[r2SCAN meta-GGA] Ag6SiO4(SO4) in #141: energy to sulfide it with H2S = -3.91 eV per H₂S
[r2SCAN meta-GGA] orthorhombic GdScO3: energy to sulfide it with H2S = -0.60 eV per H₂S
[r2SCAN meta-GGA] Ba3Sc4O9 in #166: energy to sulfide it with H2S = -1.16 eV per H₂S